compound; symmetry; system; functional; remark; result
TaWS₄; #6; ultrathin sheet, 1 layer; DFT (LDA); -; work function 6.1 eV
antifluorite potassium selenide; -; (111) slab, 8.6 Å film; DFT-PBE; doubtful: it includes the strain energy of another functional's geometry; surface energy 0.1 J/m2